{"formula": "P3NSe3", "sg": "R3", "xc": "DFT-HSE06", "theoretical minimum direct band gap [eV]": 2.48}
{"formula": "beryllium carbonate (BeCO3)", "sg": "Cc", "xc": "DFT-HSE06", "theoretical minimum direct band gap [eV]": 7.59}